Simulation summary

- monoclinic ZrO2, Sr-for-Zr substitution neighboring a C-for-O substitution (SrZr–CO), charge -1, spin 1/2, on the O site with 3 Zr at a mean 2.09 Å, about C1 symmetry, nucleus: O with 3 Zr at 2.07 to 2.10 Å, 2.76 Å from the atom with the most spin: r²SCAN on HSE06 geometries (remark: in a test radical the isotropic part was over 25% off the all-electron value) isotropic ¹⁷O HFCC -15.9 MHz, ¹⁷O anisotropic hfi parameter (A∥ − a)/2 -4.81 MHz
- bare anatase TiO2(101), F atom (in C4F6; bonded to C; F-C 1.34 Å; one of 3 alike) of reacted hexafluorobutadiene (rearranged), coverage 0.86 per nm²: HSE06 ΔSCF on r²SCAN+rVV10 geometries (remark: not checked against measurements; other products may be lower) F 1s BE shift from gas-phase C4F6 F bonded to C with a 1.31 Å F–C bond -1.28 eV
- H/Si(111) (1 ML, one H on each top Si), F atom (in C2H2F3O2; bonded to C; one of 3 alike) of reacted CF3COOH (turned into C2H2F3O2 (with H from the slab, on Si)), surface coverage 0.87 nm⁻²: PBEsol ΔSCF on r²SCAN+rVV10 geometries (remark: not checked against measurements; other products may be lower) F 1s binding energy minus that of F bonded to C in gaseous CF3COOH -1.77 eV
- amorphous Ga2O3, O atom (bonded to 3 Ga; 3.12 Å from the defect) at interstitial H (charge -1; as H on metal; nearest metals Ga at 1.5 Å, Ga at 2.4 Å, Ga at 3.1 Å, Ga at 3.2 Å and Ga at 3.3 Å): DFT-r2SCAN (remark: not checked against measurements; a learned potential made the glass; usually not the lowest form at this charge; without the cell's charged background, about 0.2 eV higher per unit of positive charge; with the core hole its sign may differ) initial-state oxygen 1s core-electron binding energy minus its mean value in the film without defects -0.46 eV, initial-state oxygen 1s core-electron binding energy minus that of the same atom without the defect -0.09 eV
- S absorbed interstitially below the stepped Ir(211) surface, 1.4 S atoms/nm², lowest-energy site within 2.15 Å below the surface: rev-vdW-DF2 (remark: a host atom moved far off its site) maximum relaxation distance of any host atom 1.29 Å, host deformation energy 3.90 eV
- amorphous In-Ga-Zn oxide (In:Ga:Zn = 1:3:6), O atom (bonded to 2 In and 2 Zn at 2.08 to 2.14 Å), defect-free, quenched sample 6: HSE06 on r²SCAN geometries (remark: such values missed their lab check; a learned potential made the glass) ¹⁷O C_Q 3.58 MHz
- unpassivated MgO(100) surface, etch step COF2(g) → COF (on 1 Mg and 1 O) + F (on 2 Mg), with the surface's Mg-O parted (COF2 breaking its C-F bond), computational cell spanning 1.41 nm² in the surface plane: r²SCAN+rVV10 (remark: the saddle covers only a later part of the step; the saddle may be that of another motion) ZPE correction to the transition-state energy relative to the separated reactants 0.03 eV
- GaP, Si-for-Ga substitution neighboring an O-for-P substitution (SiGa–OP), charge -1, spin 1/2, about C1 symmetry, nucleus: P with 4 Ga at 2.35 to 2.57 Å, 5.22 Å from the atom with the most spin: DFT-HSE06 (remark: this charge is never the stable one) net unpaired spin inside the atomic Voronoi polyhedron 0.057 electrons, s-projected spin magnetization within the atom's PAW sphere 0.015 electrons, atomic p spin population ρp (PAW sphere) 0.012 electrons, integrated d spin density inside the atomic PAW sphere 0.004 electrons
- AlN, N interstitial neighboring a B-for-Al substitution (N(i)–B(Al)), charge +2, spin 1/2, about Cs symmetry, nucleus: N with 1 B at 1.47 Å and 3 Al at 1.91 to 2.05 Å, 2.38 Å from the atom with the most spin, mean of 2 alike: PBEsol on HSE06 geometries a_iso(¹⁴N) 5.26 MHz, ¹⁴N anisotropic hyperfine constant b (A∥ = a + 2b) 1.82 MHz, e²Qq/h (¹⁴N) -1.38 MHz, net unpaired spin inside the atomic Voronoi polyhedron 0.032 electrons
- ordered Hf0.5Zr0.5O2 in Pc, Sr-for-Hf substitution neighboring a Sr-for-Hf substitution (SrHf–SrHf), polar orthorhombic phase, Hf and Zr in alternate (001) planes, charge -1, spin 1/2, about C1 symmetry, nucleus: Zr with 7 O at 2.02 to 2.29 Å, 3.99 Å from the atom with the most spin: DFT-HSE06 (remark: this charge is never the stable one; the isotropic part is numerically unsure by about 3 MHz; the isotropic part lacks core polarization) A(⁹¹Zr) principal value (smallest in magnitude) -13.2 MHz, intermediate-magnitude principal value of the ⁹¹Zr hyperfine tensor -13.5 MHz, A(⁹¹Zr) principal value (largest in magnitude) -30.8 MHz
- (101) face of α-cristobalite SiO2 carrying 4.9 Si–H per nm², etch step (*O)3SiH + H2O(g) → (*O)2SiH(OH) + *OH (H2O breaking the Si-O back bond), computational cell spanning 1.63 nm² in the surface plane: RPBE//r²SCAN+rVV10 (remark: r2SCAN+rVV10 missed its lab check on barriers) activation energy from the adsorbed state 1.47 eV, TS energy relative to isolated reactants 1.56 eV, backward barrier 0.58 eV, largest energy rise from any state to a later one on the reaction profile (overall barrier) 1.56 eV
- indium interstitial near the heterointerface of an amorphous Al2O3 film on amorphous InGa3Zn2O8, 2.8 Å into the amorphous InGa3Zn2O8 from interface 1, bonded to 6 O at charge +3, bonded to 1 Ga + 3 O at charge +1: DFT-HSE06 (remark: one site in one model; includes a wider rearrangement of the stack; not converged with the cell's size; this method missed its lab check) U_eff (q = +2) -0.45 eV
- an extra Ta atom in hydrogenated amorphous silicon nitride (SiN:H) with 20% H, charge +3, mean over cells' lowest sites: DFT-r2SCAN (remark: the glass is a bond-switching model) Ta Bader charge 2.29 e, total magnetic moment 0.5 μ_B
- InP, H interstitial neighboring a C-for-P substitution (H(i)–C(P)), charge 0, atom: In with 1 C at 2.22 Å and 3 P at 2.58 to 2.60 Å, 2.2 Å from the defect: HSE06 ΔSCF on r²SCAN geometries (remark: such values missed their lab check, which had only other elements; one k-point can split like atoms by about 0.3 eV) In 3d XPS chemical shift relative to the defect-free host -0.24 eV
- otherwise bare InSb(110), reaction CH3* + H* → CH4(g) (recombinative desorption) at two bonded surface atoms (In-CH3 and Sb-H), cell cross-section 1.80 nm² parallel to the surface: r²SCAN+rVV10 (remark: this method missed its lab check on barriers) activation energy Ea 1.31 eV, backward barrier from the adsorbed products 2.20 eV
- Ti2N in P42/mnm, boron trapped by the nitrogen vacancy, B adjacent to 6 Ti: DFT-r2SCAN (remark: not checked against measurements) binding energy of interstitial boron to the vacancy excluding ZPE (positive for attraction) 1.94 eV, ZPE-corrected binding energy of interstitial boron to the vacancy (positive for attraction) 1.94 eV
- bare GaN(10-10), Al atom (in AlCl2; bonded to 2 Cl, and to 2 N and Ga of the surface) of reacted AlCl3 (split into AlCl2 (on Ga and N) and Cl (on Ga)), coverage 1.01 per nm²: r²SCAN ΔSCF on r²SCAN+rVV10 geometries (remark: its lab check passed, but had no case like this; its calibration, in a metal, may not carry over; other products may be lower) Al 2p3/2 BE (vs. E_vac of the adsorbate-free surface, one-point calibration to experiment) 79.77 eV
- substitutional N on an O site near the amorphous SiO2/amorphous InGaZnO4 interface, 2.5 Å into the amorphous InGaZnO4 from interface 1, at a site bonded to 1 Ga + 1 In + 1 Zn, Fermi level at the VBM of amorphous InGaZnO4, against N2 molecules and O2 molecules: DFT-HSE06 (remark: one site in one model; a nearby site is lower; a lower state of another sort isn't counted; includes a wider rearrangement of the stack; not converged with the cell's size; not checked against measurements) ΔHf (q = +3) -0.45 eV
- Rh(acac)(cod) adsorbed on Rh(111) precovered with 5.7 CO per nm², 1.57 nm² cell, acac: acetylacetonate, cod: 1,5-cyclooctadiene: rev-vdW-DF2 shortest bond from adsorbate Rh to surface Rh 2.94 Å, d(C_ads–Rh_surf), shortest 2.18 Å, d(O_ads–Rh_surf), shortest 2.08 Å, longest C-C bond length in the adsorbate 1.54 Å, length of the longest Rh-O bond within the adsorbed species 2.15 Å, length of the longest C-O bond within the adsorbed species 1.39 Å
- reaction O2* → 2 O* on Ru(10-15) precovered with 2.2 tmm per nm², 1.35 nm² cell, tmm: trimethylenemethane: RPBE//rev-vdW-DF2 (remark: counts from the reactant's rearranged layer; the search may have missed a lower arrangement of the layer; no saddle was found on the path; the clean surface's value is doubtful) coverage-induced shift of the proposed path's energy maximum (vs. clean surface, gas-phase reference) -0.12 eV
- amorphous In-Ga-Zn-O (In:Ga:Zn = 3:1:1), O atom (bonded to 2 In, 1 Ga and 1 Zn; 3.91 Å from the defect) at interstitial H (charge -1; as H on metal; nearest metals In at 1.8 Å, In at 2.3 Å, In at 2.7 Å, In at 3.0 Å and Ga at 3.2 Å): HSE06 on r²SCAN geometries (remark: such values missed their lab check; a learned potential made the glass; usually not the lowest form at this charge) ¹⁷O C_Q 3.29 MHz
- amorphous In-Zn mixed oxide with a molar In-to-Zn ratio of 2:1, O atom (bonded to 2 In and 2 Zn; to 2 In and 1 Zn without the defect; 2.94 Å from the defect) at interstitial H (charge -1; as H on metal; nearest metals Zn at 1.6 Å, Zn at 1.8 Å, Zn at 2.9 Å, In at 2.9 Å and In at 3.1 Å): LAK on r²SCAN geometries (remark: such values missed their lab check; a learned potential made the glass; usually not the lowest form at this charge) ¹⁷O C_Q 3.27 MHz
- Be-doped BP (F-43m, 6.7×10²⁰ cm⁻³, 1.56% of B sites substituted), periodically repeated neutral dopants, lattice constants fixed at the undoped r2SCAN values, no SOC: LAK on r²SCAN geometries (remark: the same calculation in HSE06 missed its lab check) rigid-band m*_opt of the dopant-free host at matched hole concentration 0.398 m₀, unscreened free-carrier plasma energy from rigid emptying of the undoped host's valence bands to the same hole concentration 1.52 eV
- zinc-blende GaAs in F-43m, B on Ga's site next to a vacancy of Ga, charge -1, Cs symmetry, local vibrational mode: the 2nd highest of 3: DFT-r2SCAN vibrational frequency in the harmonic approximation 474 1/cm, harmonic frequency calculated in the 64-atom host supercell with one k-point 483 1/cm, harmonic LVM frequency for ¹⁰B instead of ¹¹B at the defect B site 496 1/cm
- rearranged form of fluorinated α-Al2O3(1-102), with terminal F and bridging F, after adsorbing 4.9 HF per nm², simulation cell with a 1.22 nm² cross-section parallel to the surface: r²SCAN+rVV10 (remark: a rebuilt layer, which a real surface needn't reach; from a provisional projection) ⟨ICOHP⟩ of intact F–Al back bonds, before modification, surface F sites taking up 1 added H -4.70 eV, ICOHP_avg,after of retained F–Al back bonds for surface F coordinated by 1 added H -5.67 eV
- amorphous Ga-Zn mixed oxide with a molar Ga-to-Zn ratio of 1:1, Zn atom (bonded to 4 O; 2.59 Å from the defect) at an O vacancy holding two H (charge +2; as one H on metal and a hydroxyl; the missing O was bonded to 2 Ga and 1 Zn; nearest metals Ga at 1.8 Å, Zn at 2.2 Å, Ga at 2.9 Å, Zn at 3.1 Å and Ga at 3.2 Å): LAK on r²SCAN geometries (remark: such values missed their lab check; a learned potential made the glass) ⁶⁷Zn quadrupole coupling C_Q (eQV_zz/h) -18.0 MHz
- bare Cu(111), C atom (in C2H5; bonded to 2 H and C, and to 2 Cu of the surface) of the adsorbed product of the step ZnEt* → Zn* + Et* (earlier: ZnEt2 dissociates at its bond to Et), coverage 1.14 per nm²: RPBE ΔSCF on r²SCAN+rVV10 geometries (remark: its lab check passed, but had no case like this; the product may have lower forms) C 1s core-level binding energy relative to EF (calibrated against one experimental peak) 283.58 eV
- rhombohedral LaAlO3 in R-3c, Ca on La's site next to interstitial H, charge 0, atom: Ca with 1 H at 2.26 Å, 11 O at 2.42 to 2.98 Å and 2 Al at 3.05 to 3.06 Å, part of the defect: DFT-r2SCAN ground-state partial charge on calcium from Bader analysis 1.59 e
- first intermediate of hydrolytic Si-N bond scission in Si(NH2)3-NH2, a cluster representing silicon nitride, in water, 4 further explicit waters, in pure water, associative path; at this point: adduct: ωB97M-V/SMD//B3LYP-D4 Si-N Wiberg bond order (bond to the leaving group) 0.74, q_IAO(central Si) 1.73 e, IAO charge on the leaving N -1.00 e, WBI of the newly formed Si–O bond 0.59
- decomposition of surface-bound CH3CH(CH3)OH to surface-bound CH3CH(CH3)O and H on Mo(110) with 10.7 coadsorbed F atoms per nm², 1.12 nm² of surface per periodic cell: harmonic transition-state theory on rev-vdW-DF2 (remark: this method missed its lab check on clean surfaces' barriers; the layer has a lower arrangement that the search missed; the barrier may be too high, as the path starts above the reactants' lowest state; any barrier to entering the layer is left out; may be too fast, as any rise to the separated fragments isn't counted) log10 of the probability of reaction per impinging gas molecule at 300 °C, provided the layer does not block it 0.0
- polar orthorhombic (Pca21) Hf0.5Zr0.5O2 with Er on 6.25% of the cation sites and compensating vacancies on 1.56% of the O sites, (001) film at -2% biaxial strain, one quasi-random Hf15Zr15Er2O63 cell, uniform polarization reversal through the tetragonal structure: r²SCAN+rVV10 (remark: this method missed its lab check; real films switch at far lower fields) intrinsic Ec from the steepest slope of the path (forward) 10.5 MV/cm, theoretical intrinsic coercivity from the steepest slope of the polarization-reversal path, backward 8.0 MV/cm
- polar orthorhombic (Pca21) HfO2 with Sn on 6.25% of the cation sites, clamped to the polar phase's (001) plane at 0% biaxial strain, in its own lowest orientation, one quasi-random Hf30Sn2O64 cell: DFT-r2SCAN (remark: not checked against measurements) pseudocubic lattice parameter, shortest axis 5.027 Å, intermediate pseudocubic lattice parameter 5.062 Å, length of the longest pseudocubic cell edge 5.255 Å